* CoZr2P(111) surface (space group P21/m), NSP calculation: PBEsol work function 4.02 eV
* TiNb2C2 (space group C2/c), dilute P solute: r2SCAN heat of solution of P on C's site -0.04 eV, heat of solution of P on C's site at saturation 2.21 eV, change of volume by one atom of P on C's site 9.2 Å³
* PbAg2GeS4 (space group Ama2): an optimally tuned hybrid (PBE-based) tuned share of exact exchange at short range 23.0 %, spread of the Wannier function that it's tuned on 2.88 Å²
* Ge2Se3 (space group R-3m): r2SCAN+rVV10 energy of formation -0.20 eV per atom
* WCaF6 (space group R-3): r2SCAN+U density 4.23 g/cm³, energy above competing phases -40 meV/atom
* CaAcIn (space group P63/mmc): r2SCAN energy of formation -0.51 eV per atom
* cinnabar (HgS), interstitial O atom: r2SCAN+rVV10, against HSE06's band edges defect's donor level, below the conduction-band bottom 1.91 eV, defect's deepest level, from the nearer band edge 0.30 eV
* RhCrTi2 (space group P4/mmm): r2SCAN density 7.25 g/cm³, energy above competing phases 30 meV/atom, cohesive energy 5.04 eV/atom, states at Fermi level 0.49 per eV per atom
* TiMgTm2O6(11-3) surface (space group P21/c): r2SCAN surface energy 1.49 J/m²
* Al3ZnPd4 (space group R-3m): r2SCAN volume 14.1 Å³ per atom
* Al48SnGe11O96 (space group C2/m): HSE06 calculated band gap 5.90 eV
* Cd2Si2As3P (space group C2), interstitial Ga atom: the study of a defect (r2SCAN, against HSE06's band edges) defect's formation energy in mid-gap, under the growth that favours it 2.92 eV, interstitial's formation energy in mid-gap, from its element 2.40 eV
* Zn2CaBa3 (space group P4mm): PBEsol shear modulus 12 GPa, Young's modulus 29 GPa
* Ta4Ba3O12 (space group Im-3m): HSE06 net moment 0.00 μB per atom
* SrGeTeO6 (space group P312): TASK calculated excess of the least direct gap over the band gap in TASK 0.19 eV
* n = 3 Ruddlesden–Popper Ti3Sr4O10: r2SCAN, of the electrons alone, at long wavelengths refractive index 2.257, birefringence 0.038
* Cu2Ni3La(21-32) surface (space group P6/mmm), NSP calculation: r2SCAN surface energy 1.74 J/m²
* CaNi (space group R-3m): r2SCAN shear modulus 16 GPa, Young's modulus 41 GPa
* Sn4In2NiY2 (space group Cmmm): r2SCAN bulk modulus 67 GPa
* V7Cr (space group I4/mmm): PBEsol shear modulus 33 GPa, Young's modulus 93 GPa
* Zn2MgSe3 (space group Cc), against: ZnSe: G0W0 from r2SCAN calculated band gap by G0W0 3.32 eV
* InS (space group Pnnm), Ti on In's site: r2SCAN, against HSE06's band edges defect's donor level, below the conduction-band bottom 1.01 eV, defect's acceptor level, above the valence-band top 1.83 eV, defect's deepest level, from the nearer band edge 1.01 eV
* MgSrF4 (space group Cmc21): r2SCAN+rVV10 energy of formation -4.08 eV per atom
* double perovskite MgBa2TeO6(100) surface: r2SCAN+rVV10 (remark: may be polar) surface energy 1.48 J/m²
* Rh2FeSr4O9 (space group P321): HSE06 calculated band gap 1.69 eV
* orthorhombic VInO4: an optimally tuned hybrid (PBE-based) tuned share of exact exchange at short range 21.3 %, spread of the Wannier function that it's tuned on 1.05 Å²
* Al31NiO48 (space group P1): r2SCAN largest atomic moment 0.84 μB, magnetisation 0.02 T, lead of parallel spins over the best other order 528 meV per magnetic atom
* Ga2AuCuO4 (space group P-6m2): r2SCAN density-of-states mass of the electrons 0.47 mₑ, density-of-states mass of the holes 4.63 mₑ, electrons' least distance to the next band, among the states near their edge 1.37 eV, electron mass in the lightest direction 0.35 mₑ, electron mass in the heaviest direction 0.56 mₑ, distance from the electrons' edge to the other spin's 0.00 eV
* Ga3Hf2Sc (space group Imm2): r2SCAN elongation of the equilibrium shape 1.03, flatness of the equilibrium shape 1.17, mean surface energy of the equilibrium shape 1.54 J/m², formation energy of a 5 nm particle -0.365 eV per atom, sphericity of the equilibrium shape 0.89
* Sc2TeO6 (space group P321): HSE06+D3 energy of formation -2.65 eV per atom
* Ti5Mn3Li4O16 (space group Cm): r2SCAN+U density 3.94 g/cm³, energy above competing phases 41 meV/atom
* V5Si4 (space group P41212): r2SCAN density 5.13 g/cm³, energy above competing phases 77 meV/atom, cohesive energy 5.18 eV/atom, states at Fermi level 0.72 per eV per atom